* amorphous Si3N4 with 4.3 NH2 and 4.3 NH per nm², reaction Ru(dmbd)(CO)3 → RuC9H10O3(NH2)* (in which the surface's Si-N bond parts, with what it took from the surface in brackets; Ru(dmbd)(CO)3 = tricarbonyl(2,3-dimethylbutadiene)ruthenium) at a full inhibitor layer of acetylacetone (enol) (bound by Hacac + NH2* → C5H7O2* + NH3; 3.4 per nm²), 1.16 nm² cell, gas at 10 Pa: transition-state theory on HSE06-D3(BJ)//r2SCAN+rVV10 (remark: not checked against measurements; from a constrained structure, not a true saddle; its edge-sharing tetrahedra may be unusually reactive; one patch of a glass that a learned potential made; other bonds change too; the final products' energy is unknown; the slab has a lower form; with estimated vibrations) log10 of the net rate per site in s⁻¹ at 150 °C, ignoring competing reactions -47.4, log10 of the net rate per site in s⁻¹ at 250 °C, ignoring competing reactions -38.9, log10 of the net rate per site in s⁻¹ at 350 °C, ignoring competing reactions -33.2
* a-SiO2 (4.1 OH/nm²), reaction O-H* + AlMe2(OiPr) → O-AlMe2* + iPrOH (AlMe2(OiPr) = isopropoxodimethylaluminium), 1.45 nm² cell, gas at 10 Pa: transition-state theory on r2SCAN+rVV10 (remark: this method missed its lab check on sticking probabilities; an upper limit; no saddle was found; one patch of a glass that a learned potential made; the slab has a lower form) log10 of the net rate per site in s⁻¹ at 150 °C, ignoring competing reactions 4.4, log10 of the net rate per site in s⁻¹ at 250 °C, ignoring competing reactions 4.3, log10 of the net rate per site in s⁻¹ at 350 °C, ignoring competing reactions 4.3, log10 of the net rate per site in s⁻¹ at 450 °C, ignoring competing reactions 4.3
* clean tungsten (110) surface, reaction SiH2(NEt2)2 → SiH2(NEt2)* + NEt2* (SiH2(NEt2)2 = bis(diethylamino)silane), 1.13 nm² cell, gas at 10 Pa: transition-state theory on rev-vdW-DF2//r2SCAN+rVV10 (remark: this method missed its lab check on sticking probabilities; crowded by its periodic images; the product can fall back, so it assumes a further step that takes 1 s; with estimated vibrations) log10 of the net rate per site in s⁻¹ at 150 °C, ignoring competing reactions -2.5, log10 of the net rate per site in s⁻¹ at 250 °C, ignoring competing reactions -2.0, log10 of the net rate per site in s⁻¹ at 350 °C, ignoring competing reactions -1.7, log10 of the net rate per site in s⁻¹ at 450 °C, ignoring competing reactions -1.4
* clean ruthenium (0001) surface, reaction [C2H3O2]* + HfCp(OMe)3 → OMe* + [C2H3O2]Hf(C5H5)(OMe)2* (HfCp(OMe)3 = (cyclopentadienyl)trimethoxohafnium) at a full inhibitor layer of acetic acid (bound by AcOH → C2H3O2* + ½ H2; 7.6 per nm²), 1.57 nm² cell, gas at 10 Pa: transition-state theory on r2SCAN+rVV10 (remark: not checked against measurements; from a constrained structure, not a true saddle; its electronic state is in doubt; the final products' energy is unknown; with estimated vibrations) log10 of the net rate per site in s⁻¹ at 150 °C, ignoring competing reactions -60.1, log10 of the net rate per site in s⁻¹ at 250 °C, ignoring competing reactions -49.7, log10 of the net rate per site in s⁻¹ at 350 °C, ignoring competing reactions -42.6